Si(CH3)2* dissociation into SiCH3* and CH3* on Cu(111) / harmonic transition-state theory on optB88-vdW//rev-vdW-DF2 (remark: the same calculation in rev-vdW-DF2 missed its lab check on barriers) / decadic logarithm of the forward rate coefficient in s⁻¹ at 200 °C 1.0 / decadic logarithm of the forward rate coefficient in s⁻¹ at 300 °C 3.0 / decadic logarithm of the forward rate coefficient in s⁻¹ at 400 °C 4.4 / common logarithm of the rate constant of the back reaction in s⁻¹ per site, at 300 °C and unit coverages 9.6
polar orthorhombic (Pca21) ZrO2, monodomain (111) film at a biaxial strain of +1%, Voigt axes set with 1 on the long axis and 3 on the polarization vector counted from the fluorite structure / PBEsol (remark: not checked against measurements) / C44 79 GPa / C55 77 GPa / C66 114 GPa
reduced-density amorphous InGaZnO4 (ρ = 5.24 g cm⁻³), Ga atom (bonded to 4 O; 1.99 Å from the defect) at an O vacancy (charge +2; the missing O was bonded to 1 In and 2 Ga; nearest metals Ga at 1.9 Å, Ga at 2.0 Å, In at 2.6 Å, In at 3.0 Å and Zn at 3.5 Å) / r2SCAN (remark: such values missed their lab check; a learned potential made the glass) / C_Q(⁷¹Ga) 20.7 MHz / asymmetry parameter η of the electric field gradient tensor 0.48
copper dialuminide (#140), interstitial He (He_{i}) diffusion / PBEsol on rescaled r2SCAN geometries (remark: not checked against measurements) / activation barrier for 3D migration neglecting zero-point vibrational energy 0.94 eV / Em for 3D diffusion (incl. r2SCAN ZPE) 0.93 eV